{"compound": "a-SiCN:H (39 at.% H, Si36N22C28H54)", "system": "reaction Si-N + H2S → Si-SH + H-N of one molecule with one Si-N bond, at one 1.81 Å bond picked as typical, with the attacked Si bonded to 1 H, 1 N and 2 C, and the leaving N to 3 Si at angles of 109° and 123° to the bond, before the molecule comes", "method": "r2SCAN+rVV10", "remark": "the glass is a bond-switching model", "q_Bader(attacked Si) [e]": 2.77, "Bader charge on the leaving N atom [e]": -2.29}
{"compound": "Si27C18O45H54 supercell representing low-k OSG (SiCOH) with 2 terminal methyls per 3 Si", "system": "reaction Si-CH3 + HCl → Si-Cl + CH4 of one molecule with one Si-CH3 bond, product configuration for a single 1.84 Å bond chosen for a low saddle-point energy, initial neighbours 3 O and 1 C for the attacked Si, 3 H and 1 Si for the leaving C, angles to the bond at the latter 109°, 112° and 112°", "method": "r2SCAN+rVV10", "remark": "the glass is a bond-switching model", "q_Bader(attacked Si) [e]": 3.20, "Bader charge on the Cl atom of the molecule [e]": -0.77}
{"compound": "a-SiC:H with 42 at.% H (modeled as Si40C44H60)", "system": "reaction Si-C + HF → Si-F + H-C of one molecule with one Si-C bond, at one 1.91 Å bond picked for a low product, with the attacked Si bonded to 1 H and 3 C, and the leaving C to 1 H and 3 Si at angles of 101°, 103° and 131° to the bond, with the molecule beside it, before it reacts", "method": "r2SCAN+rVV10", "remark": "the glass is a bond-switching model", "q_Bader(attacked Si) [e]": 2.72, "Bader charge on the leaving C atom [e]": -2.02, "Bader charge on the F atom of the molecule [e]": -0.78, "QTAIM charge of the transferred H atom [e]": 0.71}
{"compound": "amorphous SiOCN network in which 11% of the atoms are hydrogen (simulation cell Si40O40N18C10H14)", "system": "reaction Si-C + HF → Si-F + H-C of one molecule with one Si-C bond, at one 1.98 Å bond picked for a low product, with the attacked Si bonded to 3 O and 1 C, and the leaving C to 2 H and 2 Si at angles of 101°, 102° and 140° to the bond, with the molecule beside it, before it reacts", "method": "r2SCAN+rVV10", "remark": "the glass is a bond-switching model", "q_Bader(attacked Si) [e]": 3.09, "Bader charge on the leaving C atom [e]": -1.35, "Bader charge on the F atom of the molecule [e]": -0.79, "QTAIM charge of the transferred H atom [e]": 0.75}